First-principles data

1. ordered Sn0.5Si0.5S2 (P-4m2): SevenNet-l3i5+D3(BJ) (machine-learned potential) formation energy per atom -0.5 eV atom⁻¹
2. TiBr2, sheet, +2.4% uniaxial strain along a shortest lattice vector: r2SCAN+rVV10 ionization energy 4.6 eV
3. MgZn6Se7 (R3m): PBE+D3(BJ) electron effective mass 0.11 mₑ
4. HfTa3O8 (P4/mmm): DFT (PBE) volume per atom 11 A^3/atom